Calculated properties

low-density a-InGaZnO4 (ρ = 5.24 g/cm³), O atom (neighbours Ga at 1.78 Å (which has 4 O), Zn at 1.97 Å (4 O), Zn at 1.97 Å (3 O); 2.96 Å from the defect) at an O vacancy holding two H (charge 0; as two H on metals; the missing O was bonded to 2 Ga and 1 Zn; nearest metals Zn at 1.7 Å, Ga at 2.0 Å, Ga at 2.7 Å, Zn at 2.8 Å and Zn at 3.5 Å)
functional: r2SCAN
remark: not checked against measurements; a learned potential made the glass; includes a lasting rearrangement of the glass; with the core hole its sign may differ
O 1s BE shift (initial state only) vs. mean O BE of the defect-free film: 0.21 eV
initial-state O 1s core-level binding energy shift relative to the same atom in the defect-free structure: 0.46 eV

amorphous In-Ga oxide (In:Ga = 2:1), O atom (bonded to 3 In and 1 Ga; 3.86 Å from the defect) (the lower in shift of 2 such) at interstitial H (charge -1; as a hydroxyl; nearest metals Ga at 2.3 Å, In at 2.6 Å, Ga at 2.7 Å, In at 3.0 Å and Ga at 3.5 Å)
functional: r2SCAN
remark: not checked against measurements; a learned potential made the glass; it may ionize in a larger cell; metals trap two of the electrons, and in HSE06 such forms are almost never as stable as charge +1; includes a lasting rearrangement of the glass; without the cell's charged background, about 0.2 eV higher per unit of positive charge; with the core hole its sign may differ
O 1s BE shift (initial state only) vs. mean O BE of the defect-free film: -0.01 eV
initial-state O 1s core-level binding energy shift relative to the same atom in the defect-free structure: 0.08 eV

amorphous In-Ga-Zn oxide (In:Ga:Zn = 3:1:1), O atom (bonded to 2 In and 1 Ga; 3.89 Å from the defect) at an O vacancy holding two H (charge 0; as two H on metals; the missing O was bonded to 1 In and 3 Zn; nearest metals Zn at 1.9 Å, Zn at 2.1 Å, In at 2.1 Å, Zn at 2.8 Å and Zn at 3.3 Å)
functional: r2SCAN
remark: not checked against measurements; a learned potential made the glass; with the core hole its sign may differ
O 1s BE shift (initial state only) vs. mean O BE of the defect-free film: -0.16 eV
initial-state O 1s core-level binding energy shift relative to the same atom in the defect-free structure: -0.01 eV

amorphous oxide with a metal composition of In:Ga:Zn = 5:1:3, O atom (bonded to 3 In; 3.00 Å from the defect) at an O vacancy (charge +2; the missing O was bonded to 3 In; nearest metals In at 2.3 Å, In at 2.6 Å, In at 2.6 Å, Zn at 2.9 Å and In at 2.9 Å)
functional: r2SCAN
remark: not checked against measurements; a learned potential made the glass; without the cell's charged background, about 0.2 eV higher per unit of positive charge; with the core hole its sign may differ
O 1s BE shift (initial state only) vs. mean O BE of the defect-free film: 0.29 eV
initial-state O 1s core-level binding energy shift relative to the same atom in the defect-free structure: 0.32 eV

non-crystalline In-Zn oxide of metal composition In:Zn = 1:2, O atom (bonded to 4 Zn; 3.56 Å from the defect) at an O vacancy (charge 0; the missing O was bonded to 2 In and 2 Zn; nearest metals Zn at 1.7 Å, In at 1.8 Å, In at 2.1 Å, Zn at 2.9 Å and Zn at 3.5 Å)
functional: r2SCAN
remark: not checked against measurements; a learned potential made the glass; it may ionize in a larger cell; with the core hole its sign may differ
O 1s BE shift (initial state only) vs. mean O BE of the defect-free film: 0.39 eV
initial-state O 1s core-level binding energy shift relative to the same atom in the defect-free structure: 0.01 eV

amorphous oxide with a metal composition of In:Ga:Zn = 1:1:2, O atom (bonded to 1 Ga and 2 Zn; 3.84 Å from the defect) at an O vacancy (charge 0; the missing O was bonded to 2 In and 2 Zn; nearest metals Zn at 1.7 Å, In at 1.7 Å, In at 2.3 Å, Zn at 3.0 Å and Ga at 3.5 Å)
functional: r2SCAN
remark: not checked against measurements; a learned potential made the glass; the structure isn't a minimum in HSE06; with the core hole its sign may differ
O 1s BE shift (initial state only) vs. mean O BE of the defect-free film: -0.32 eV
initial-state O 1s core-level binding energy shift relative to the same atom in the defect-free structure: 0.09 eV

amorphous oxide with a metal composition of In:Ga:Zn = 2:1:1, O atom (bonded to 2 In and 2 Ga; to 1 In and 2 Ga without the defect; 3.02 Å from the defect) at an O vacancy holding one H (charge -1; as H on metal; the missing O was bonded to 1 In, 1 Ga and 2 Zn; nearest metals In at 1.8 Å, Zn at 2.0 Å, Zn at 2.3 Å, Ga at 2.7 Å and Ga at 3.5 Å)
functional: r2SCAN
remark: not checked against measurements; a learned potential made the glass; it may ionize in a larger cell; metals trap two of the electrons, and in HSE06 such forms are almost never as stable as charge +1; without the cell's charged background, about 0.2 eV higher per unit of positive charge; with the core hole its sign may differ
O 1s BE shift (initial state only) vs. mean O BE of the defect-free film: -0.13 eV
initial-state O 1s core-level binding energy shift relative to the same atom in the defect-free structure: -0.05 eV

Ga2O3 in the amorphous phase, O atom (bonded to 3 Ga; 2.42 Å from the defect) (the lower in shift of 2 such) at an O vacancy holding one H (charge -1; as H on metal; the missing O was bonded to 3 Ga; nearest metals Ga at 1.3 Å, Ga at 1.8 Å, Ga at 2.5 Å, Ga at 3.0 Å and Ga at 3.1 Å)
functional: r2SCAN
remark: not checked against measurements; a learned potential made the glass; metals trap two of the electrons, and in HSE06 such forms are almost never as stable as charge +1; without the cell's charged background, about 0.2 eV higher per unit of positive charge; with the core hole its sign may differ
O 1s BE shift (initial state only) vs. mean O BE of the defect-free film: -0.04 eV
initial-state O 1s core-level binding energy shift relative to the same atom in the defect-free structure: -0.03 eV

amorphous In-Ga-Zn oxide (In:Ga:Zn = 10:1:1), O atom (bonded to 2 In and 1 Ga; 3.60 Å from the defect) at interstitial H (charge +1; as a hydroxyl; nearest metals Zn at 2.2 Å, In at 2.5 Å, In at 2.6 Å, In at 2.7 Å and In at 2.9 Å)
functional: r2SCAN
remark: not checked against measurements; a learned potential made the glass; without the cell's charged background, about 0.2 eV higher per unit of positive charge; with the core hole its sign may differ
O 1s BE shift (initial state only) vs. mean O BE of the defect-free film: 0.27 eV
initial-state O 1s core-level binding energy shift relative to the same atom in the defect-free structure: -0.04 eV

amorphous oxide with a metal composition of In:Ga:Zn = 1:4:1, O atom (bonded to 1 In and 3 Ga; to 1 In and 2 Ga without the defect; 2.43 Å from the defect) at an O vacancy holding one H (charge +1; as H on metal; the missing O was bonded to 3 Ga; nearest metals Ga at 1.8 Å, Ga at 2.0 Å, Ga at 2.2 Å, Ga at 3.1 Å and Zn at 3.1 Å)
functional: r2SCAN
remark: not checked against measurements; a learned potential made the glass; without the cell's charged background, about 0.2 eV higher per unit of positive charge; with the core hole its sign may differ
O 1s BE shift (initial state only) vs. mean O BE of the defect-free film: 0.03 eV
initial-state O 1s core-level binding energy shift relative to the same atom in the defect-free structure: 0.51 eV

amorphous oxide with a metal composition of In:Ga:Zn = 2:2:1, O atom (bonded to 3 In; 2.58 Å from the defect) at interstitial H (charge -1; as H on metal; nearest metals Zn at 1.9 Å, In at 1.9 Å, In at 2.1 Å, In at 3.2 Å and In at 3.3 Å)
functional: r2SCAN
remark: not checked against measurements; a learned potential made the glass; usually not the lowest form at this charge; without the cell's charged background, about 0.2 eV higher per unit of positive charge; with the core hole its sign may differ
O 1s BE shift (initial state only) vs. mean O BE of the defect-free film: -0.76 eV
initial-state O 1s core-level binding energy shift relative to the same atom in the defect-free structure: -0.13 eV

non-crystalline In-Ga oxide of metal composition In:Ga = 1:1, O atom (bonded to 2 In and 1 Ga; 3.29 Å from the defect) at an O vacancy (charge 0; the missing O was bonded to 3 In; nearest metals In at 1.8 Å, In at 2.0 Å, In at 2.0 Å, Ga at 3.2 Å and In at 3.6 Å)
functional: r2SCAN
remark: not checked against measurements; a learned potential made the glass; with the core hole its sign may differ
O 1s BE shift (initial state only) vs. mean O BE of the defect-free film: -0.38 eV
initial-state O 1s core-level binding energy shift relative to the same atom in the defect-free structure: 0.04 eV

amorphous In-Ga-Zn oxide (In:Ga:Zn = 4:1:1), O atom (bonded to 4 In; 2.90 Å from the defect) at an O vacancy holding two H (charge +2; as one H on metal and a hydroxyl; the missing O was bonded to 3 In and 1 Zn; nearest metals Zn at 1.9 Å, In at 2.1 Å, In at 2.2 Å, In at 2.4 Å and In at 3.6 Å)
functional: r2SCAN
remark: not checked against measurements; a learned potential made the glass; without the cell's charged background, about 0.2 eV higher per unit of positive charge; with the core hole its sign may differ
O 1s BE shift (initial state only) vs. mean O BE of the defect-free film: 0.50 eV
initial-state O 1s core-level binding energy shift relative to the same atom in the defect-free structure: 0.14 eV

amorphous oxide with a metal composition of In:Ga:Zn = 3:1:2, O atom (bonded to 2 In and 2 Zn; 3.27 Å from the defect) at an O vacancy (charge +2; the missing O was bonded to 1 In and 2 Zn; nearest metals Zn at 2.2 Å, In at 2.6 Å, Zn at 2.9 Å, Zn at 3.2 Å and In at 3.2 Å)
functional: r2SCAN
remark: not checked against measurements; a learned potential made the glass; without the cell's charged background, about 0.2 eV higher per unit of positive charge; with the core hole its sign may differ
O 1s BE shift (initial state only) vs. mean O BE of the defect-free film: -0.07 eV
initial-state O 1s core-level binding energy shift relative to the same atom in the defect-free structure: 0.15 eV

amorphous In-Ga-Zn oxide (In:Ga:Zn = 1:3:2), O atom (bonded to 2 Ga and 1 Zn; 2.69 Å from the defect) at an O vacancy holding one H (charge +1; as H on metal; the missing O was bonded to 1 In, 1 Ga and 1 Zn; nearest metals Zn at 1.8 Å, In at 2.2 Å, Ga at 2.7 Å, Zn at 3.3 Å and Zn at 3.7 Å)
functional: r2SCAN
remark: not checked against measurements; a learned potential made the glass; without the cell's charged background, about 0.2 eV higher per unit of positive charge; with the core hole its sign may differ
O 1s BE shift (initial state only) vs. mean O BE of the defect-free film: 0.65 eV
initial-state O 1s core-level binding energy shift relative to the same atom in the defect-free structure: 0.08 eV

amorphous oxide with a metal composition of In:Ga:Zn = 2:1:3, O atom (bonded to 1 In, 1 Ga and 2 Zn; 3.45 Å from the defect) at interstitial H (charge -1; as a hydroxyl; nearest metals Zn at 2.4 Å, Zn at 2.6 Å, In at 2.7 Å, In at 2.7 Å and Zn at 2.8 Å)
functional: r2SCAN
remark: not checked against measurements; a learned potential made the glass; it may ionize in a larger cell; metals trap two of the electrons, and in HSE06 such forms are almost never as stable as charge +1; includes a lasting rearrangement of the glass; without the cell's charged background, about 0.2 eV higher per unit of positive charge; with the core hole its sign may differ
O 1s BE shift (initial state only) vs. mean O BE of the defect-free film: -0.05 eV
initial-state O 1s core-level binding energy shift relative to the same atom in the defect-free structure: 0.03 eV

non-crystalline Ga-Zn oxide of metal composition Ga:Zn = 5:1, O atom (bonded to 3 Ga; 2.34 Å from the defect) at interstitial H (charge -1; as a hydroxyl; nearest metals Ga at 2.3 Å, Ga at 2.4 Å, Ga at 2.4 Å, Ga at 2.9 Å and Ga at 3.0 Å)
functional: r2SCAN
remark: not checked against measurements; a learned potential made the glass; metals trap two of the electrons, and in HSE06 such forms are almost never as stable as charge +1; without the cell's charged background, about 0.2 eV higher per unit of positive charge; with the core hole its sign may differ
O 1s BE shift (initial state only) vs. mean O BE of the defect-free film: -0.14 eV
initial-state O 1s core-level binding energy shift relative to the same atom in the defect-free structure: -0.11 eV

amorphous oxide with a metal composition of In:Ga:Zn = 5:1:6, O atom (bonded to 1 In, 1 Ga and 1 Zn; 3.91 Å from the defect) at an O vacancy holding two H (charge +2; as one H on metal and a hydroxyl; the missing O was bonded to 2 In and 1 Ga; nearest metals Ga at 1.7 Å, In at 2.1 Å, Zn at 3.2 Å, In at 3.3 Å and Zn at 3.4 Å)
functional: r2SCAN
remark: not checked against measurements; a learned potential made the glass; without the cell's charged background, about 0.2 eV higher per unit of positive charge; with the core hole its sign may differ
O 1s BE shift (initial state only) vs. mean O BE of the defect-free film: -0.13 eV
initial-state O 1s core-level binding energy shift relative to the same atom in the defect-free structure: -0.05 eV

non-crystalline In-Zn oxide of metal composition In:Zn = 1:5, O atom (bonded to 4 Zn; 3.79 Å from the defect) at interstitial H (charge +1; as a hydroxyl; nearest metals Zn at 2.5 Å, Zn at 2.5 Å, Zn at 2.5 Å, Zn at 2.6 Å and Zn at 2.7 Å)
functional: r2SCAN
remark: not checked against measurements; a learned potential made the glass; without the cell's charged background, about 0.2 eV higher per unit of positive charge; with the core hole its sign may differ
O 1s BE shift (initial state only) vs. mean O BE of the defect-free film: -0.03 eV
initial-state O 1s core-level binding energy shift relative to the same atom in the defect-free structure: 0.15 eV

amorphous oxide with a metal composition of In:Ga:Zn = 1:2:1, O atom (bonded to 1 In and 3 Zn; 2.48 Å from the defect) at an O vacancy holding one H (charge -1; as H on metal; the missing O was bonded to 1 In, 1 Ga and 1 Zn; nearest metals Ga at 1.7 Å, In at 2.1 Å, Zn at 2.5 Å, Ga at 2.9 Å and Ga at 3.1 Å)
functional: r2SCAN
remark: not checked against measurements; a learned potential made the glass; it may ionize in a larger cell; metals trap two of the electrons, and in HSE06 such forms are almost never as stable as charge +1; without the cell's charged background, about 0.2 eV higher per unit of positive charge; with the core hole its sign may differ
O 1s BE shift (initial state only) vs. mean O BE of the defect-free film: -0.34 eV
initial-state O 1s core-level binding energy shift relative to the same atom in the defect-free structure: 0.26 eV

non-crystalline Ga-Zn oxide of metal composition Ga:Zn = 1:1, O atom (bonded to 1 Ga and 2 Zn; 3.09 Å from the defect) at interstitial H (charge -1; as H on metal; nearest metals Ga at 1.6 Å, Ga at 2.2 Å, Ga at 3.0 Å, Zn at 3.1 Å and Zn at 3.3 Å)
functional: r2SCAN
remark: not checked against measurements; a learned potential made the glass; usually not the lowest form at this charge; without the cell's charged background, about 0.2 eV higher per unit of positive charge; with the core hole its sign may differ
O 1s BE shift (initial state only) vs. mean O BE of the defect-free film: -0.58 eV
initial-state O 1s core-level binding energy shift relative to the same atom in the defect-free structure: 0.20 eV

non-crystalline In-Zn oxide of metal composition In:Zn = 1:3, O atom (bonded to 1 In and 3 Zn; 2.72 Å from the defect) at an O vacancy (charge +2; the missing O was bonded to 4 Zn; nearest metals Zn at 2.4 Å, Zn at 2.5 Å, Zn at 2.5 Å, Zn at 2.6 Å and Zn at 2.8 Å)
functional: r2SCAN
remark: not checked against measurements; a learned potential made the glass; without the cell's charged background, about 0.2 eV higher per unit of positive charge; with the core hole its sign may differ
O 1s BE shift (initial state only) vs. mean O BE of the defect-free film: 0.69 eV
initial-state O 1s core-level binding energy shift relative to the same atom in the defect-free structure: 0.22 eV

non-crystalline Ga-Zn oxide of metal composition Ga:Zn = 1:5, O atom (bonded to 1 Ga and 2 Zn; 3.91 Å from the defect) at interstitial H (charge -1; as a hydroxyl; nearest metals Zn at 2.3 Å, Zn at 2.4 Å, Ga at 2.5 Å, Zn at 2.5 Å and Zn at 2.6 Å)
functional: r2SCAN
remark: not checked against measurements; a learned potential made the glass; it may ionize in a larger cell; metals trap two of the electrons, and in HSE06 such forms are almost never as stable as charge +1; includes a lasting rearrangement of the glass; without the cell's charged background, about 0.2 eV higher per unit of positive charge; with the core hole its sign may differ
O 1s BE shift (initial state only) vs. mean O BE of the defect-free film: -0.23 eV
initial-state O 1s core-level binding energy shift relative to the same atom in the defect-free structure: -0.02 eV

amorphous oxide with a metal composition of In:Ga:Zn = 3:2:1, O atom (bonded to 1 In, 1 Ga and 1 Zn; 3.66 Å from the defect) at interstitial H (charge +1; as a hydroxyl; nearest metals Ga at 2.4 Å, In at 2.6 Å, In at 2.9 Å, In at 2.9 Å and In at 3.1 Å)
functional: r2SCAN
remark: not checked against measurements; a learned potential made the glass; includes a lasting rearrangement of the glass; without the cell's charged background, about 0.2 eV higher per unit of positive charge; with the core hole its sign may differ
O 1s BE shift (initial state only) vs. mean O BE of the defect-free film: -0.12 eV
initial-state O 1s core-level binding energy shift relative to the same atom in the defect-free structure: 0.00 eV